DFT results

LaAuZnAl2 (space group I-4m2) was studied in PET-MAD-S 1.6 (machine-learned potential), where its Hill-averaged shear modulus GH equals 37.97 GPa, its E_Hill equals 99.44 GPa, its elastic modulus C11 equals 140.2 GPa, its elastic modulus C12 equals 38.29 GPa, its elastic modulus C13 equals 74.71 GPa and its elastic modulus C33 equals 131.6 GPa.

Within PET-MAD-S 1.6 (machine-learned potential), ordered TiGa0.2Al0.8 (space group P4/mmm, #123) is found to have a formation energy from the elements of -0.48 eV per atom.

TiPtHg (space group P4/nmm, #129) was studied in r2SCAN meta-GGA, where its formation energy from the elements equals -0.51 eV per atom.

Within HSE06 hybrid DFT, Y4FeRuNi2 (space group I4/mmm, #139) is found to have a lowest zone-centre optic mode frequency (negative when imaginary) of 91.38 1/cm.

Within r2SCAN meta-GGA, InN (uniaxial strain ∥ [1-100]: +3%) is found to have an energy difference ΔE with respect to the unstrained lattice of 6.765 meV atom⁻¹ and an axial stress under uniaxial loading (tensile positive) of 4.833 GPa.

Fr2RhF5 (space group P4/mmm, #123) (-3% (001) biaxial strain, out-of-plane dimension fixed) was studied in r2SCAN+D3(BJ), where its magnetic moment equals 0.00 μB/atom.

Within rev-vdW-DF2, TaS2 (space group R-3m, #166) (+6.75% shear, axes [11-20] and [1-100]) is found to have a mean density of states in a window of roughly ±0.2 eV centred on EF of 0.500 states/eV per atom, a mean Fermi velocity ⟨vF⟩ of 5.407 10⁵ m/s, an energy difference ΔE with respect to the unstrained lattice of 18.18 meV atom⁻¹ and a τ of 4.503 GPa.

Within r2SCAN meta-GGA, TiNiCuAl (space group P6_3mc, #186) is found to have a resistivity ρ at 300 K of 61.5 μΩ·cm.

Within DFT-LDA, LiYTeSe (space group R3m) (remark: without LO-TO splitting) is found to have a highest Γ-point phonon frequency of 250 1/cm.

Within HSE06 hybrid DFT, Hg7Se6Te (space group R3m, #160) (P = 1.5 GPa) is found to have a theoretical band gap of 0.00 eV.

Ti2GeN (space group R-3m, #166) was studied in DFT (PBEsol), where its B0 equals 173 GPa.

Within evGW0@r2SCAN, CsYSeTe (space group R3m, #160) is found to have a theoretical minimum direct band gap of 3.131 eV.